DFT results

orthorhombic W3Rh5 in Amm2, pressurized to 3 GPa by PET-OMat-S (machine-learned potential) -> V/N 14.5 Å^3/atom
monoclinic PbHg2TeSSe in P21 by PBEsol -> average electron effective mass 0.29 m_e